Simulation summary

At the HSE level, InNaCs2I4 (P2/m) shows a computed band-gap energy of 3.42 eV. At the GGA-PBEsol level, Ni2Sc2Ge (Immm) (+3% biaxial strain in the (010) plane) shows a computed band-gap energy of 0.00 eV.